Computed values

SevenNet-l3i5 (machine-learned potential) gives BaMgOS (P6_3mc) a lowest zone-center optical phonon frequency (negative if imaginary) of 49.06 cm⁻¹.